| formula | case | functional | remark | transition level above valence band of amorphous Si3N4 (+2/0) [eV] | transition level above valence band of amorphous Si3N4 (+1/0) [eV] |
|---|---|---|---|---|---|
| near-interfacial C_i defect in a SiO$_{2}$/Si$_{3}$N$_{4}$ stack | 1.3 Å into the amorphous SiO2 from interface 2, bonded to 1 N + 1 O + 1 Si at charge +2, bonded to 1 O + 2 Si at charge -2 | DFT-r2SCAN | one site in one model; one charge is only metastable; the defect moves or rebonds away from this site; its depth differs with its charge; the same calculation in HSE06 missed its lab check | -0.67 | -1.22 |